rigid-ion Morse (force field) gives ScCr2AlO6 (R3) a Hill shear modulus of 113.8 GPa, a Hill-averaged Young's modulus of 294.9 GPa, a C11 of 401.2 GPa, a C12 of 169.7 GPa, a C13 of 162.3 GPa and a C33 of 371.6 GPa. r2SCAN meta-GGA gives VCo3 (P63/mmc) (-1.5% biaxial strain in the (0001) plane) an elastic strain energy of 9.538 meV atom⁻¹ and a half-trace of the in-plane stress tensor (compression negative) of -10.11 GPa. AM05 gives TiVCSi (P-3m1) (-1.6% uniaxial strain along [0001]) a calculated band-gap energy of 0.0 eV. v2-sregTM predicts that CaMg2Hg3O6 (C2/m) (remark: doubtful) has an average electron effective mass of 0.54 mₑ.